Simulation summary

formula, symmetry, theory, magnetisation [T]
Li3Y2NpSe6, C2/m, r2SCAN, 0.16